First-principles data

[hybrid DFT (HSE06)] InO8ScW2 [No. 164]: unit-cell parameter a = 5.856 Å, length of lattice vector c = 7.544 Å, crystallographic density Dx = 4.857 g cm⁻³, average distance from each atom to its closest neighbor = 1.901 Å